Simulation summary

When NbSnTi$_{2}$ (110) (Ama2) (4.3-Å-thick slab) is calculated with DFT-PBEsol, the DOS within ~0.2 eV of E$_{F}$ is 1.343 states/eV per atom.

When TiCoAl5 (P4/mmm) is calculated with DFT-r2SCAN, the optical reflectivity at a wavelength of 589 nm is 47.80 %, the refractive index at 589 nm is 3.358, the optical constant k at λ = 589 nm is 2.596, the refractive index at 193 nm is 1.138 and the optical constant k at λ = 193 nm is 2.909.

When an In dopant on a Pd site (site 1 of 3) in Ca$_{2}$Ge$_{3}$Pd$_{4}$Zn (P$\bar{4}$m2) (1 out of 16) is calculated with DFT-HSE06, the energy of substitution is 1.27 eV.

When BN$_{2}$Sc (11$\bar{2}$0) (P3m1) (4.6-Å-thick slab) is calculated with MACE-MPA-0 (machine-learned potential), the surface energy per unit area is 0.02 J/m2.

We ran DFT-PBEsol on K2MnHgCl6 (P-1) (remark: not the ground state) and found that its θ$_{D}$^el is 149.3 K.

We ran DFT-r2SCAN on Ge_Bi in Cs₂Sr₂AsBi (P4mm, no. 99) (sublattice concentration 1/4) (remark: doubtful) and found that its largest local magnetic moment (spin contribution) is 0.487 Bohr magnetons.

When a Sn dopant on a Hf site in rock-salt hafnium carbide (Fm$\bar{3}$m) (1 out of 16) is calculated with DFT-PBEsol, the DOS within ~0.4 eV of E$_{F}$ is 0.158 states/eV per atom.

We ran DFT-HSE06 on Nb substituting for Mo (site 2 of 2) in Mo2Ir5Pt (Amm2) (1 in 8) and found that its DOS within ~0.4 eV of E$_{F}$ is 0.532 states/eV per atom.